face-centered cubic Au / r²SCAN / mass density: 18.65 g/cm3 / formation energy with respect to competing phases: 2 meV per atom / E_coh per atom: 3.42 eV atom⁻¹ / density of states at the Fermi level: 0.27 per eV per atom; vs expt.: density 19.3 g/cm³ (fc cubic, 293 K), cohesive energy 368 kJ/mol (heat of sublimation)
V3Cr4 (space group R3m, rhombohedral) / r²SCAN / elongation of the Wulff shape: 1.02 / Wulff shape flatness: 1 / Wulff area fraction of the main facet family: 36 % / weighted surface energy of the Wulff shape: 2.711 J m-2 / energy of formation for a particle 5 nanometres in size: 0.303 eV atom⁻¹ / ECS sphericity: 0.96
HfAl2Ge (space group I-4m2), (112) surface / r2SCAN+rVV10 / specific surface energy: 1.42 J m-2
Ba3In4Bi4 (space group Immm), (015) surface / r2SCAN+rVV10 / specific surface energy: 0.51 J m-2
Cs3Bi2I6Cl3 (space group P-3m1) / G0W0 with the Bethe-Salpeter equation (from r2SCAN) / calculated Eg^opt (G0W0+BSE): 3.19 eV / lowest direct exciton energy (G0W0+BSE): 3.27 eV / calculated exciton binding energy included in the optical gap: 0.25 eV; vs expt.: optical gap 2.07 eV
Bi3Mn2O6Cl (space group P2/c, monoclinic) / r2SCAN+U+rVV10 / shear modulus G: 16 GPa / Young modulus: 42 GPa
Hg2CdTeSe2 (space group Cmc21), (100) surface / r2SCAN+rVV10 / VBM depth below vacuum: 5.55 eV
RuIr8As23 (space group Pm) / r²SCAN / average volume per atom: 19.3 Å³/atom